DFT results

stepped 4H-SiC(000-1) surface with bilayer steps, H-terminated except at the reaction site, reaction CH3* + H* → CH2* + H2(g) (elimination from an adsorbed fragment; the group's H leaves with the other site's H, and its C atom bonds to that site) at two neighbouring atoms of a step's edge (Si-CH3 and Si-H), 2.62 nm² cell by transition-state theory on rev-vdW-DF2//r2SCAN+rVV10 (remark: not checked against measurements) -> log10 of the rate coefficient for crossing the barrier, in s⁻¹, at 1100 °C 0.6, log10 of the rate coefficient for crossing the barrier, in s⁻¹, at 1350 °C 2.7, log10 of the rate coefficient for crossing the barrier, in s⁻¹, at 1600 °C 4.2
the aqueous cleavage of the Si-Br bond of Si(SiH3)3-Br (a cluster model of silicon after a halogen's etch) by water (helped by NH4⁺), 3 further explicit waters, etchant at 1 mol/L, associative path by ωB97M-V/SMD//B3LYP-D4 (remark: this method missed its lab check) -> ΔG of the reactant complex vs. separated reactants (25 °C) 29.9 kJ mol⁻¹, ΔG‡(TS1) vs. separated reactants (Si–O formation, 25 °C) 35.1 kJ mol⁻¹, ΔG(separated reactants → intermediate adduct) at 25 °C 20.9 kJ mol⁻¹, ΔG(separated reactants → TS2) for Si–Br bond cleavage with transfer of hydrogen at 25 °C 23.7 kJ mol⁻¹, product-complex free energy at 25 °C, referenced to the free reactants 11.9 kJ mol⁻¹
a-InGaZnO (In:Ga:Zn = 3:1:1), O atom (bonded to 3 In and 1 Ga at 1.98 to 2.45 Å), defect-free, quenched sample 2 by DFT (r2SCAN) (remark: such values missed their lab check; a learned potential made the glass) -> C_Q(¹⁷O) -1.49 MHz, quadrupole asymmetry parameter η 0.89
amorphous HfO2 with 6.7 OH per nm², F atom (bonded to Hf of the surface) of reacted ClF3 (split into ClF (with no bond to the surface) and 2 × F (on Hf)), coverage 0.84 per nm² by r2SCAN ΔSCF on r2SCAN+rVV10 geometries (remark: not checked against measurements; one small patch, and a learned potential made the glass; other products may be lower) -> F 1s XPS chemical shift from gas-phase ClF3 (reference averaged over its chemically distinct F atoms bonded to Cl) -4.94 eV, initial-state part of the F 1s shift (relative to F bonded to Cl in gaseous ClF3, the mean over its unlike such atoms) -3.44 eV, final-state (screening) part of the F 1s shift (relative to F bonded to Cl in gaseous ClF3, the mean over its unlike such atoms) -1.50 eV
gas-phase dissociation AsCl2(NHMe) → AsCl(NHMe) + Cl by CCSD(T)//ωB97X-D3(BJ) (remark: not checked against measurements) -> ΔE_diss(0 K) 3.32 eV
S in place of one Si atom 3.2 Å below the Si-terminated Mo3Si(110) surface by RPBE on rescaled rev-vdW-DF2 geometries (remark: the same calculation in rev-vdW-DF2 missed its lab check on pure metals) -> S-for-Si substitutional energy with μ(S) = E(H2S, gas) − E(H2, gas) and μ(Si) = E(solid Si) per atom 2.81 eV
unimolecular decomposition of IrO2F(g) to IrOF(g) and O(g) by r2SCAN-D4//ωB97X-D3(BJ) (remark: not checked against measurements) -> ΔE_diss(0 K) 4.77 eV
N2H4* → NH2NH* + H* on Ir(111) at a MeCp precoverage of 1.2 nm⁻², 1.61 nm² cell by harmonic transition-state theory on RPBE//rev-vdW-DF2 -> base-10 logarithm of the forward reaction rate constant in s⁻¹ at 200 °C 3.9, base-10 logarithm of the forward reaction rate constant in s⁻¹ at 300 °C 5.3, base-10 logarithm of the forward reaction rate constant in s⁻¹ at 400 °C 6.3, common logarithm of the rate constant of the back reaction in s⁻¹ per site, at 300 °C and unit coverages 6.8